Calculated properties

Formula	Case	Theory	Remark	Result
gaseous Mo(C4H6)	name: (butadiene)molybdenum	G0W0@ωB97X-D3(BJ)//ωB97X-D3(BJ)	not checked against measurements; a ground state's spin is unsure	vertical ionization energy from occupied level 13 (counted from the HOMO, degenerate levels as one) 17.0 eV; vertical ionization energy from occupied level 14 (counted from the HOMO, degenerate levels as one) 19.8 eV; vertical ionization energy from occupied level 15 (counted from the HOMO, degenerate levels as one) 22.0 eV; vertical ionization energy from occupied level 16 (counted from the HOMO, degenerate levels as one) 24.4 eV
gaseous Si(CH2SiMe3)(OMe)3	name: trimethoxy(trimethylsilylmethyl)silane	G0W0@ωB97X-D3(BJ)//ωB97X-D3(BJ)	-	vertical ionization energy from occupied level 13 (counted from the HOMO, degenerate levels as one) 14.4 eV; vertical ionization energy from occupied level 14 (counted from the HOMO, degenerate levels as one) 15.0 eV; vertical ionization energy from occupied level 15 (counted from the HOMO, degenerate levels as one) 15.3 eV; vertical ionization energy from occupied level 16 (counted from the HOMO, degenerate levels as one) 15.5 eV; vertical ionization energy from occupied level 17 (counted from the HOMO, degenerate levels as one) 15.6 eV; vertical ionization energy from occupied level 18 (counted from the HOMO, degenerate levels as one) 15.9 eV
gaseous SnMe2F	name: fluorodimethyltin	G0W0@ωB97X-D3(BJ)//ωB97X-D3(BJ)	not checked against measurements	vertical ionization energy from occupied level 13 (counted from the HOMO, degenerate levels as one) 22.8 eV; vertical ionization energy from occupied level 14 (counted from the HOMO, degenerate levels as one) 34.2 eV
gaseous SiMe3(NHtBu)	name: (tert-butylamino)trimethylsilane	G0W0@ωB97X-D3(BJ)//ωB97X-D3(BJ)	-	vertical ionization energy from occupied level 13 (counted from the HOMO, degenerate levels as one) 18.4 eV